Simulation summary

Sr23CaZr4O32 [Cmmm]; r2SCAN0; atomic volume 17 A^3/atom
Ti2Sn3O10 [Cmm2], (100) slab; r²SCAN; E_surf 1.1 J/m^2
Y3ZnC3 [P4/mmm]; r2SCAN+D4; mass per unit volume 5.26 g/cm3; signed distance to the hull of all other phases (positive above) 186 meV/atom; N(EF) 0.36 per eV per atom
Ca12Bi8Ge11SiO48 [I-4]; r2SCANh; enthalpy of formation -2.2 eV atom⁻¹
Na2TiOS2 [P21/c]; derived from HSE06, and from the study of doping limits (r2SCAN, against HSE06's band edges); doping-limit window width 2.77 eV
MgAl2GeN4 [Pmn21], (100) surface; r²SCAN; E_surf 2.2 J/m^2
Na4TiO4 (sodium orthotitanate) [Cmcm]; r²SCAN; atomic volume 14 A^3/atom
TiSnO4 [Cmmm]; DD-r2SCANH with spin-orbit coupling; calculated band-gap energy 4.0 eV
Sr2TaO3N [Immm]; r²SCAN; mass per unit volume 6.76 g/cm3; signed distance to the hull of all other phases (positive above) 46 meV/atom; cohesive energy (E_coh) 6.30 eV atom⁻¹
Sr2AuGe2 [C2/m]; DFT-LDA; shear modulus 29 GPa; tensile modulus 69 GPa
MgCu47Sn16 [Cm]; r²SCAN; mass per unit volume 8.99 g/cm3; signed distance to the hull of all other phases (positive above) 39 meV/atom; cohesive energy (E_coh) 3.67 eV atom⁻¹; N(EF) 0.25 per eV per atom
As2Te2S [P21/c]; HSE; calculated direct band gap 1.60 eV; calculated band-gap energy (incl. SOC) 1.49 eV
Ag3BiTe4 [C2/m], (110) slab; r2SCAN+rVV10; E_surf 0.4 J/m^2
K2SiP2 [Ibam]; r2SCAN+rVV10; atomic volume 27 A^3/atom
PrIrBr [P-3m1]; r2SCAN+rVV10; atomic volume 28 A^3/atom
BaTb2MgO5 [Pnma], ion: H, by: interstitial, directions: 1; r2SCAN (on a learned potential's structures, which DFT didn't relax again where its forces were small, with any size correction from that potential's own relaxations); hydrogen interstitial migration energy along the most favorable pathway 0.313 eV
Aurivillius-phase strontium bismuth niobate [Cmc2_1]; HSE; magnetization M 0.0 μ_B/atom
ZnCN2 (zinc cyanamide) [I-42d], Ni_{i}; the study of a defect in HSE06 (in r2SCAN's lattice); HSE06 donor ionization energy 2.01 eV; acceptor transition level of the defect above the valence band maximum (HSE06) 3.96 eV; HSE06 trap depth of the deepest defect level, relative to the nearest band edge 2.01 eV
NaHf3N4 [C2/m]; r²SCAN; magnetization M 0.0 μ_B/atom
Hf2TiN [P6_3/mmc], (10-10) slab; the study of adsorption in HSE06+D4 (starting from r2SCAN's structures); E_ads(O) from HSE06+D4 -3.723 eV
Bi6CoO12 [P-1]; HSE; calculated band-gap energy 1.0 eV
KCu2NbS4 [Ama2]; r2SCANh; calculated band-gap energy 2.6 eV
Ca3Al2O6 (tricalcium aluminate) [R-3]; HSE; enthalpy of formation -3.0 eV atom⁻¹; vs observed: Ca3Al2O6 (cubic, Pa-3): formation enthalpy -3589.5 kJ/mol, or -3.3821 eV/atom (298 K)
CoW7(P2O7)8 [P-1]; r2SCAN+U (remark: the magnetic order is undecided); maximum magnetic moment on an individual atom 2.68 μB; volume magnetization μ0M 0.17 T; lowest energy among non-FM spin configurations, referenced to FM -1 meV per magnetic atom